First-principles data

cubic MnCuGe in F$\bar{4}$3m | DFT-r2SCAN | density: 6.50 g/cm³ | crystal binding energy relative to isolated atoms: 3.66 eV/atom | total density of states (TDOS) at E$_F$: 0.198 per eV per atom